Calculated properties

According to HSE06, fluorine interstitial near the heterointerface of an amorphous HfO₂ film on amorphous InGaZn₄O₇ (0.4 Å deep in the amorphous InGaZn₄O₇ measured from interface #2, number of Hf bonds 2 for charge +1 e and 1 for charge -1 e) (remark: one site in one model; the defect moves or rebonds away from this site; this method missed its lab check) has an isotropic O-17 hyperfine coupling constant of the atom with the largest spin density, charge state 0 of -40.7 MHz.